DFT results

NaGaAs (sodium gallium arsenide) [C2/m], ε_biax = -3% in the (001) plane by HSE06 hybrid DFT => calculated band gap 1.0 eV
GeSi5 [I-4m2] by v2-sregTM => calculated band gap 0.6 eV
In5B2PSb6 [R3m] by DFT (PBEsol) => calculated band gap 0.0 eV
ZrNbSe2Te2 [P2/m] by HSE06+D3(BJ) => calculated band gap 0.0 eV
Nb-Ir compound NbIr [Cmmm] by PBEsol+SOC => calculated band gap 0.0 eV; vs lab value: NbIr (phase not stated): band gap = 0 eV (a metal, no gap)
CsCdBiBr6 (cesium cadmium bismuth bromide) [P312] by HISS => calculated band gap 4.7 eV
HfZr4VN6 (hafnium zirconium vanadium nitride) [P3m1] by TPSS (remark: not the ground state; doubtful) => calculated band gap 0.0 eV
Ta2HfMoP4 (tantalum hafnium molybdenum phosphide) [Pmm2] by r2SCAN meta-GGA => calculated band gap 0.0 eV
Ta2MoCN2 [Ama2] by DFT-LDA => calculated band gap 0.0 eV
Cd2Mg3ZnSe6 (cadmium magnesium zinc selenide) [P1] by r2SCAN meta-GGA => calculated band gap 2.2 eV
Zr3MoRu2Si3 (zirconium molybdenum ruthenium silicide) [Amm2] by optPBE-vdW => calculated band gap 0.0 eV
Mg-Sc-Ti compound MgScTi [P4/nmm], in the unit cell of MgScZr by HISS => calculated band gap 0.0 eV